The initial uptake of MoCl5 with no inhibitor on bare Mo(110) versus α-cristobalite SiO2(101) with 4.9 Si-H per nm² (p_precursor = 10 Pa) was studied in transition-state theory on r²SCAN+rVV10 (no better than guessing on published processes) (remark: this method missed its lab check on sticking probabilities; first steps on ideal surfaces, not a film's selectivity; the limits are for a further step that takes 1 s or no time; this approach missed its lab check on selectivity; uptake on Mo(110) may be too high), where its lower limit of log10 of the uptake rate on Mo(110) over that on H-terminated cristobalite (250 °C) equals 9, its lower limit of log10 of the uptake rate on Mo(110) over that on H-terminated cristobalite (400 °C) equals 8, its lower limit of log10 of the uptake rate on Mo(110) over that on H-terminated cristobalite (550 °C) equals 7.4, its upper limit of log10 of the uptake rate on Mo(110) over that on H-terminated cristobalite (250 °C) equals 13.2, its upper limit of log10 of the uptake rate on Mo(110) over that on H-terminated cristobalite (400 °C) equals 11.3 and its upper limit of log10 of the uptake rate on Mo(110) over that on H-terminated cristobalite (550 °C) equals 10.1.